DFT results

Crystal	Space group	System	Method	Remark	Result
ZrN	Fm-3m	free-standing 1.72 nm thick (111) film, 13 atomic layers, both faces Zr-terminated, 300 K, current along [1-21]	PBEsol on rescaled r²SCAN geometries	not checked against measurements; functionals differ widely on its moments; another spin state competes	ballistic conductance per unit width G/W 17.4 G₀/nm; Sharvin conductance per unit cross section GSh/A 0.790 ×10¹⁵ S/m²; ballistic G/A as a fraction of the bulk value 0.687; fraction of bulk conductivity at the same constant scattering time 0.306; majority-spin fraction of the ballistic conductance 50 %
diffusion of the pair of substitutional Ge and a vacancy on Si sites along the Σ5 (210)[001] symmetric tilt grain boundary in diamond-cubic Si	-	defect charge 0	DD-PBE0	not checked against measurements	energy barrier to migration along [001] 2.14 eV; energy barrier to migration along [1-20] 2.18 eV; minimum migration barrier over directions, relative to the bulk value 1.57 eV; migration barrier in the easiest direction minus the bulk's, plus the segregation energy -0.26 eV